{"compound": "gaseous Ru(chd)(CO)3", "system": "name: tricarbonyl(1,3-cyclohexadiene)ruthenium", "method": "G0W0@ωB97X-D3(BJ)//ωB97X-D3(BJ)", "remark": "not checked against measurements", "binding energy of the occupied level numbered 7 from the HOMO, degenerate sets counted once [eV]": 12.1, "binding energy of the occupied level numbered 8 from the HOMO, degenerate sets counted once [eV]": 12.8, "binding energy of the occupied level numbered 9 from the HOMO, degenerate sets counted once [eV]": 13.9, "binding energy of the occupied level numbered 10 from the HOMO, degenerate sets counted once [eV]": 14.6, "binding energy of the occupied level numbered 11 from the HOMO, degenerate sets counted once [eV]": 15.1, "binding energy of the occupied level numbered 12 from the HOMO, degenerate sets counted once [eV]": 15.4}
{"compound": "interstitial B in the subsurface region of the Ni-terminated δ-Ni₂Si (100) surface", "system": "cell axes with b < a < c, 1.9 B/nm², most stable site 2.15–4.3 Å below the surface", "method": "RPBE on rescaled rev-vdW-DF2 geometries", "remark": "the same calculation in rev-vdW-DF2 missed its lab check on pure metals; a host atom moved far off its site; metastable, as a structure with a displaced host atom lies lower", "energy referenced to boron adsorbed on the surface [eV]": 1.09}
{"compound": "PbZrO₃ (lead zirconium oxide)", "space_group": "Pbam, orthorhombic", "system": "substitutional Ag on the Zr site (Ag(Zr))", "method": "r2SCAN with HSE06 band edges", "remark": "the carriers may be the host's own; a charge may not be stable", "maximum stable charge state, q_max [e]": 1}
{"compound": "am-In₂O₃", "system": "In atom (bonded to 6 O at 2.09 to 2.43 Å), quenched structure 5, no defects", "method": "HSE06 on r2SCAN geometries", "remark": "such values missed their lab check, which had only other elements; a learned potential made the glass", "C_Q(¹¹⁵In) [MHz]": -218}
{"compound": "clean In₀.₅Ga₀.₅As(110) surface", "system": "recoil ejection of In from the surface, PKA: In, 3 In-As bonds to the surface, depth 0.71 Å below the highest atom, polar angle 25° from the outward normal, random unblocked azimuth, 1.46 nm² cell, 0 K", "method": "r2SCAN molecular dynamics", "remark": "not checked against measurements", "estimated residual outward kinetic energy of In after escape, for a recoil energy of 6.46 eV [eV]": 0.26, "estimated residual outward kinetic energy of In after escape, for a recoil energy of 7.108 eV [eV]": 0.62, "estimated residual outward kinetic energy of In after escape, for a recoil energy of 8.557 eV [eV]": 1.73}
{"compound": "the product complex of the gas-phase ligand exchange GeCl4 + In(CH3)3 → GeCl3CH3 + In(CH3)2Cl", "system": "singlet", "method": "ωB97X-D3(BJ)", "Ge–Cl distance (bond broken in the reaction) [Å]": 3.71, "Mayer bond order for the germanium–chlorine bond that undergoes cleavage in the reaction": 0.04, "In–C distance (bond broken in the reaction) [Å]": 4.76, "Mayer bond order for the indium–carbon bond that undergoes cleavage in the reaction": 0.00, "r_Ge–C (bond formed during the reaction) [Å]": 1.91, "Ge-C MBO (bond formed on reaction)": 1.12}
{"compound": "amorphous In-Zn oxide (In:Zn = 2:1)", "system": "H atom (neighbours Zn at 1.66 Å (which has 4 O), Zn at 1.91 Å (4 O), In at 2.35 Å (4 O); nearest O at 2.60 and 2.82 Å) at an O vacancy holding one H (charge 0; as H on metal; the missing O was bonded to 2 In and 1 Zn; nearest metals In at 2.1 Å, In at 2.2 Å, Zn at 2.8 Å, In at 3.5 Å and Zn at 3.7 Å)", "method": "DFT (r2SCAN)", "remark": "not checked against measurements; a learned potential made the glass; it may ionize in a larger cell; this form is never the stable one in HSE06", "¹H isotropic hyperfine coupling constant [MHz]": 36.3, "¹H hyperfine interaction along the principal axis of weakest coupling [MHz]": 34.2, "¹H hyperfine interaction along the principal axis of second-strongest coupling [MHz]": 34.9, "¹H A-tensor principal value (largest by absolute value) [MHz]": 39.8}
{"compound": "bare, unpassivated (001) surface of the monoclinic polymorph of HfO₂", "system": "surface Hf atom (bonded to 4 O, and to O of the adsorbate; 0.9 Å below the adsorbate-free surface's top heavy atom) beside intact adsorbed iPrOH, surface coverage 0.95 nm⁻²", "method": "r2SCAN ΔSCF on r2SCAN+rVV10 geometries", "remark": "its lab check passed, but had no case like this; the surface is metastable, as it has a lower form; its calibration, in a metal, may not carry over; at best metastable, as a reacted form is lower; a bond of the surface opens; less sure for a transition metal in a compound", "Hf 4f7/2 core-level binding energy (CLBE, from the surface's pre-adsorption vacuum level, aligned to one measured peak) [eV]": 22.37}
{"compound": "atomic O on the N-terminated ε-TaN(10-11) surface", "system": "1.2 O/nm², most stable site", "method": "rev-vdW-DF2", "O vibrational frequency (lowest of three modes, frozen lattice) [cm^-1]": 232, "O vib. freq. (fixed host, 2nd highest of 3 modes) [cm^-1]": 443, "O vibrational frequency (highest of three modes, frozen lattice) [cm^-1]": 615}
{"compound": "WF₆ on alpha-Al₂O₃(11̄02) bearing 4.1 singly coordinated OH and 4.1 bridging OH per nm²", "system": "associative (non-dissociative) adsorption at 0.82 nm⁻²", "method": "r2SCAN+rVV10", "remark": "not checked against measurements; a bond of the surface opens", "E_slab+ads − E_slab − E_ads,free [eV]": -2.76}
{"compound": "a shorted capacitor of wurtzite AlN (0001) between WSi2(110) electrodes", "system": "8 cation planes thick, tetragonal WSi2 strained to fit the film, abrupt single-domain model, polarized from bottom to top, with one N moved from the film's outermost layer into the electrode at the top interface, one per 75 Å², neutral cell, planes counted from the interface that the polarization points away from", "method": "r2SCAN+rVV10", "remark": "not checked against measurements; an electrode reconstructed", "polar cation–anion off-centring along the film normal in cation layer 1 [Å]": 0.57, "polar cation–anion off-centring along the film normal in cation layer 2 [Å]": 0.59, "polar cation–anion off-centring along the film normal in cation layer 3 [Å]": 0.59, "polar cation–anion off-centring along the film normal in cation layer 4 [Å]": 0.59, "polar cation–anion off-centring along the film normal in cation layer 5 [Å]": 0.59, "polar cation–anion off-centring along the film normal in cation layer 6 [Å]": 0.59}
{"compound": "the first transition state in the aqueous cleavage of the Si-O bond of Si(OH)2F-OSiH3 (a cluster model of SiO2) by H3PO4", "system": "no further explicit waters, etchant at 1 mol/L, associative path; at this point: Si-O forms", "method": "B3LYP-D4/C-PCM", "distance between the central Si and the leaving O [Å]": 1.622, "imaginary frequency magnitude [cm^-1]": 122, "r(Si–O, forming) [Å]": 2.222, "attack angle relative to the bond to the leaving group [degrees]": 83}
{"compound": "In-Ga-O in the amorphous phase (In:Ga at. ratio 1:5)", "system": "Ga atom (bonded to 4 O; to 5 O without the defect; 2.59 Å from the defect) at interstitial H (charge -1; as a hydroxyl; nearest metals Ga at 2.3 Å, Ga at 2.5 Å, Ga at 2.6 Å, Ga at 2.7 Å and Ga at 2.7 Å)", "method": "LAK on r2SCAN geometries", "remark": "such values missed their lab check; a learned potential made the glass; metals trap two of the electrons, and in HSE06 such forms are almost never as stable as charge +1; includes a lasting rearrangement of the glass", "gallium-71 quadrupolar coupling C_Q [MHz]": -14.8}
{"compound": "InSb (F-43m) with Sc on 3.12% of the In sites (4.5×10²⁰ cm⁻³)", "system": "periodic array of neutral dopants, at the undoped r2SCAN+rVV10 lattice", "method": "DFT (r2SCAN)", "remark": "not checked against measurements", "average linear lattice strain if the cell were allowed to relax [%]": 0.034, "relative change in lattice parameter per unit dopant concentration [Å^3]": 0.76, "theoretical band gap change due to dopant-induced lattice strain alone [eV]": -0.006}
{"compound": "otherwise Cl-terminated Ge(001)-(2×1)", "system": "reaction CH3* + H* → CH4(g) (recombinative desorption) at the two atoms of one dimer (Ge-CH3 and Ge-H), surface supercell of 2.56 nm²", "method": "r2SCAN+rVV10", "remark": "this method missed its lab check on barriers", "barrier height with respect to the start of the path [eV]": 2.36, "E_b,rev referenced to the adsorbed products [eV]": 1.41}
{"compound": "structurally amorphous Ta₆₀Si₁₅C₂₅", "system": "melt-quench model", "method": "LDA on PBEsol geometries", "remark": "some light atoms bonded to each other; a learned potential made the glass", "Fermi-level density of states [states/(eV atom)]": 0.45}
{"compound": "Sc/P-codoped Hf₀.₅Zr₀.₅O₂ in the antipolar Pbca phase, 3.12 cation% Sc and 3.12 cation% P", "system": "relaxed lattice parameters and positions (zero stress), one Hf₁₅Zr₁₅ScPO₆₄ SQS, no configurational averaging", "method": "r2SCAN+rVV10", "effective coordination number (ECN) of Sc": 6.8, "mean bond length of scandium atoms [Å]": 2.162, "effective coordination number (ECN) of Hf": 6.7, "mean bond length of hafnium atoms [Å]": 2.130, "effective coordination number (ECN) of Zr": 6.6, "mean bond length of zirconium atoms [Å]": 2.141}
{"compound": "amorphous InGaZnO4 with 6.9 OH per nm²", "system": "band of the antisymmetric C-H stretch of CH3 bonded to Si (the higher in wavenumber of 2 such; 3 modes per cell) at the reacting site after the step O-H* + O-SiMe2(NMe2)* → (O)2SiMe2* + HNMe2 (earlier: SiMe2(NMe2)2 binds at O-H and loses NMe2 as HNMe2), 1.2 nm² cell", "method": "DFT (PBEsol)", "remark": "not checked against measurements; one small patch, and a learned potential made the glass; the product may have lower forms", "infrared band strength per cell for out-of-plane polarisation [km/mol]": 0.9}
{"compound": "5L MoSe₂ (AbA/BcB/CaC/AbA/CaC)", "system": "sites labeled bottom to top, uppercase for anions and lowercase for cations", "method": "optB86b-vdW", "remark": "not checked against measurements", "lattice constant a (taken from the isolated layer and kept fixed) [Å]": 3.291, "change in electrostatic potential from the bottom vacuum to the top vacuum [mV]": -104.5, "out-of-plane 2D polarization (positive upward) [pC/m]": -0.925}
{"compound": "Ga-Zn-O in the amorphous phase (Ga:Zn at. ratio 1:2)", "system": "O atom (bonded to 1 Ga and 3 Zn; 3.79 Å from the defect) at an O vacancy holding one H (charge +1; as H on metal; the missing O was bonded to 1 Ga and 2 Zn; nearest metals Ga at 1.7 Å, Zn at 1.9 Å, Zn at 3.3 Å, Zn at 3.3 Å and Ga at 3.3 Å)", "method": "LAK on r2SCAN geometries", "remark": "such values missed their lab check; a learned potential made the glass", "¹⁷O C_Q [MHz]": -2.22}
{"compound": "lone Zr atom on a free-standing 1H-MoS₂ sheet, one layer thick, with Re substituting for one Mo", "system": "as adsorbed, periodic sheet model with 81 atoms", "method": "r2SCAN+rVV10", "ε_HOMO relative to E_vac on the atom's side [eV]": -4.44, "E_LUMO vs. vacuum level on the side with the atom [eV]": -4.02}
{"compound": "2H-AlN", "system": "Si–Ca complex (Si(Al)–Ca(Al)), charge +1, C1 symmetry, local vibrational mode: the only one, mainly a stretch of N-Si", "method": "DFT (r2SCAN)", "remark": "may lie within the host's longitudinal optical band", "Δω_harm (²⁸Si→³⁰Si at defect Si) [cm^-1]": -5.3}
{"compound": "Ga-Zn-O in the amorphous phase (Ga:Zn at. ratio 5:1)", "system": "Ga atom (with a share of the trapped electrons; neighbours O at 1.87, 1.89 and 1.94 Å; nearest metal Ga at 2.40 Å; 1.61 Å from the defect) at an O vacancy (charge 0; the missing O was bonded to 2 Ga and 1 Zn; nearest metals Ga at 1.6 Å, Ga at 1.7 Å, Zn at 2.6 Å, Ga at 3.0 Å and Ga at 3.3 Å)", "method": "HSE06 ΔSCF on r2SCAN geometries", "remark": "not checked against measurements; a learned potential made the glass", "Ga 2p chemical shift in binding energy, referenced to the average of all Ga sites in the defect-free film [eV]": -0.28}
{"compound": "amorphous In-Zn oxide (In:Zn = 1:2)", "system": "O atom (bonded to 3 In and 1 Zn; to 3 In and 2 Zn without the defect; 2.13 Å from the defect) at interstitial H (charge -1; as a hydroxyl; nearest metals Zn at 2.4 Å, In at 2.5 Å, Zn at 2.6 Å, In at 2.7 Å and Zn at 2.7 Å)", "method": "LAK on r2SCAN geometries", "remark": "such values missed their lab check; a learned potential made the glass; it may ionize in a larger cell; metals trap two of the electrons, and in HSE06 such forms are almost never as stable as charge +1; the sign means little, as η is near 1", "¹⁷O C_Q [MHz]": -1.92}
{"compound": "the reaction cyclo[CH(SiI2)CHCHCHCH]* → (Cp)* + SiI2* on Si/Ti-terminated Ti5Si3(0001)", "method": "harmonic transition-state theory on optB88-vdW//rev-vdW-DF2", "remark": "the same calculation in rev-vdW-DF2 missed its lab check on barriers; the surface itself rearranges; the program warned about an electronic state", "log₁₀ of the forward rate constant k_f (s⁻¹) at 200 °C": 4.0, "log₁₀ of the forward rate constant k_f (s⁻¹) at 300 °C": 5.6, "log₁₀ of the forward rate constant k_f (s⁻¹) at 400 °C": 6.7}
{"compound": "BPSG with an atomic ratio B:P:Si = 3:2:14 (modeled as Si₂₈B₆P₄O₇₅)", "system": "reaction B-O + CH3OH → B-OCH3 + H-O of one molecule with one B-O bond, lowest value found among bonds of this type", "method": "r2SCAN on r2SCAN+rVV10 geometries", "remark": "barely checked against measurements; the glass is a bond-switching model; probably about 0.2 eV too low, to judge by coupled cluster on molecules", "transition-state energy relative to the gas-phase molecule and pristine glass [eV]": 0.67}
{"compound": "single Co adatom on the Ru(0001) surface whose outermost layer is one-quarter Bi", "method": "transition-state theory on r2SCAN+rVV10 with PBEsol's prefactor", "remark": "not checked against measurements; the adatom is metastable, as it's lower once it enters or rearranges the surface; the slab's magnetism may be an artefact; the clean slab's structure differs between functionals; the added element's arrangement is assumed", "single-path hopping rate in the most favourable direction at 25 °C [s⁻¹]": 0.13, "single-path hopping rate in the most favourable direction at 100 °C [s⁻¹]": 71, "single-path hopping rate in the most favourable direction at 250 °C [s⁻¹]": 93000, "single-path hopping rate in the most favourable direction at 400 °C [s⁻¹]": 5e+06}
{"compound": "α-cristobalite SiO2(101) with 4.9 single silanols per nm²", "system": "band of the Si-O stretch of O bonded to Ru and Si (one mode per cell) at the reacting site after the step O-H* + RuCp2 → O-Ru(C5H5)* + CpH, 1.6 nm² cell", "method": "rev-vdW-DF2", "remark": "not checked against measurements; the product may have lower forms", "infrared band strength per cell for out-of-plane polarisation [km/mol]": 220}
{"compound": "TiO₂(101) (anatase, clean surface)", "system": "surface O atom (bonded to 3 Ti, and to Mo of the adsorbate; 0.1 Å below the adsorbate-free surface's top heavy atom) beside intact adsorbed MoF6, surface coverage 0.86 nm⁻²", "method": "HSE06 ΔSCF on r2SCAN+rVV10 geometries", "remark": "its lab check passed, but had no case like this; at best metastable, as a reacted form is lower", "O 1s core-level binding energy (CLBE, from the surface's pre-adsorption vacuum level, aligned to one measured peak) [eV]": 536.62, "ΔE_B(O 1s) relative to the substrate line [eV]": 0.98}
{"compound": "an extra P atom in amorphous Cu50Zr50", "system": "relaxed from the largest voids, mean over sites", "method": "PBEsol on r2SCAN geometries", "remark": "not checked against measurements; a learned potential made the glass", "E_sol vs. bulk P [eV]": -2.45}
{"compound": "β-Ga₂O₃", "space_group": "C2/m, monoclinic", "system": "Si–Be complex (Si(Ga)–Be(Ga)), charge +1, spin 1/2, on the Ga site with 4 O at a mean 1.84 Å and the Ga site with 4 O at a mean 1.84 Å, about Cs symmetry, nucleus: Be with 3 O at 1.60 to 1.64 Å, part of the defect, 2.04 Å from the atom with the most spin", "method": "hybrid DFT (HSE06)", "smallest-magnitude principal ⁹Be hyperfine value [MHz]": -0.12, "intermediate-magnitude principal ⁹Be hyperfine value [MHz]": 2.66, "principal hyperfine value of Be-9, largest in magnitude [MHz]": 2.69}
{"compound": "zincblende BAs", "system": "diffusion of interstitial Mn, path: the lowest for long-range travel, charge +1", "method": "hybrid DFT (HSE06)", "remark": "not checked against measurements", "diffusion energy barrier [eV]": 1.56, "ΔV_m (> 0 if the migration barrier rises under compression) [Å^3]": 5.2, "lowest slope of migration energy vs. tensile biaxial strain in the (001) plane among hop orientations [meV/%]": -81, "strain derivative of the migration barrier for biaxial strain in the (001) plane (tensile positive), maximum over orientations [meV/%]": -66, "min. dE_m/dε over orientations (uniaxial stress ∥ [110], tensile ε > 0) [meV/%]": -126, "largest (most positive) strain coefficient of the migration energy among orientations, under uniaxial tension along [110] [meV/%]": 46}